With r2SCAN on r2SCAN+rVV10 geometries, we obtain for a surface O atom (bonded to 2 Si, and to Al of the adsorbate; 1.9 Å below the adsorbate-free surface's top heavy atom) beside reacted AlMe3 (split into C2H6Al (on O) and CH3 (on Si)) on dehydrated amorphous SiO2 surface exposing strained silicon atoms and bearing 1.4 free OH groups per square nanometer (adsorbate coverage of 0.69 per nm²) (remark: one small patch, and a learned potential made the glass; the surface is metastable, as it has a lower form; other products may be lower) a Bader charge on O in the ground state of -1.67 e and a final-state partial charge on O from Bader analysis, including the charge of the core hole of -0.97 e.
Calculations on perovskite SrHfO3 with 1 Sc for Hf and 1 Nb for Hf in 8 formula units (lowest arrangement found, stress-free, space group P-1) with DFT-PBEsol (remark: not checked against measurements) yield an ω_min of the optical phonons at Γ (40-atom cell, nonanalytic term excluded) of 67 cm^-1 and a maximum zone-center optical frequency ω_max for the 40-atom cell excluding LO-TO splitting of 810 cm^-1.